First-principles data

Calculations on nitrogen substituting for oxygen in amorphous indium gallium zinc oxide (In:Ga:Zn = 3:1:2) with DD-PBE0 (remark: a learned potential made the glass; not checked against measurements, and a related check on crystals missed; a single hole may be bound too weakly) yield a standard deviation over sites of the effective correlation energy U of 0.94 eV.
With HSE06, we obtain for nitrogen substituting for oxygen in amorphous indium gallium zinc oxide (In:Ga:Zn = 1:3:2) (remark: a learned potential made the glass; not checked against measurements, and a related check on crystals missed; a single hole may be bound too weakly) a standard deviation over sites of the effective correlation energy U of 0.67 eV.
With HSE06 (relaxed in HSE06), we obtain for O-site N in amorphous Ga-Zn mixed oxide ([Ga]:[Zn] = 1:5) (remark: a learned potential made the glass; not checked against measurements, and a related check on crystals missed) a standard deviation over sites of the effective correlation energy U of 0.52 eV.
With HSE06, we obtain for nitrogen substituting for oxygen in amorphous indium gallium zinc oxide (In:Ga:Zn = 5:1:6) (remark: a learned potential made the glass; not checked against measurements, and a related check on crystals missed; a single hole may be bound too weakly) a standard deviation over sites of the effective correlation energy U of 0.52 eV.
Calculations on interstitial oxygen in amorphous indium gallium zinc oxide (In:Ga:Zn = 2:3:1) with HSE06 (relaxed in HSE06) (remark: a learned potential made the glass; not checked against measurements, and a related check on crystals missed) yield a standard deviation over sites of the effective correlation energy U of 0.34 eV.
Calculations on nitrogen substituting for oxygen in amorphous indium gallium zinc oxide (In:Ga:Zn = 3:2:1) with HSE06 (relaxed in HSE06) (remark: a learned potential made the glass; not checked against measurements, and a related check on crystals missed) yield a standard deviation over sites of the effective correlation energy U of 0.30 eV.
With HSE06 (relaxed in HSE06), we obtain for nitrogen substituting for oxygen in amorphous indium gallium zinc oxide (In:Ga:Zn = 4:2:3) (remark: a learned potential made the glass; not checked against measurements, and a related check on crystals missed) a standard deviation over sites of the effective correlation energy U of 0.49 eV.
Calculations on N on O's site in amorphous In-Ga-Zn oxide (In:Ga:Zn = 3:1:1) with r2SCAN (remark: a learned potential made the glass; not checked against measurements, and a related check on crystals missed; a single hole may be bound too weakly) yield a standard deviation over sites of the effective correlation energy U of 0.34 eV.
With HISS, we obtain for the nitrogen-on-oxygen substitutional defect in In2O3 (amorphous) (remark: a learned potential made the glass; not checked against measurements, and a related check on crystals missed; a single hole may be bound too weakly) a standard deviation over sites of the effective correlation energy U of 0.80 eV.
With HSE06 (relaxed in HSE06), we obtain for N occupying the oxygen site in a-InGaZnO4 cooled from the melt at 270 K/ps (remark: a learned potential made the glass; not checked against measurements, and a related check on crystals missed) a standard deviation over sites of the effective correlation energy U of 0.53 eV.
With DD-PBE0, we obtain for N on O's site in amorphous In-Ga-Zn oxide (In:Ga:Zn = 5:1:3) (remark: a learned potential made the glass; not checked against measurements, and a related check on crystals missed; a single hole may be bound too weakly) a standard deviation over sites of the effective correlation energy U of 0.68 eV.